Calculated properties

LDA predicts that Co7Ti (No. 225) has a C44 of 165.2 GPa, a largest atomic spin magnetic moment of 1.310 μ_B, a νH of 0.285, a polycrystalline longitudinal sound velocity of 6.409 km/s, an isotropic aggregate VS of 3.513 km/s and a θD^el of 534.7 K.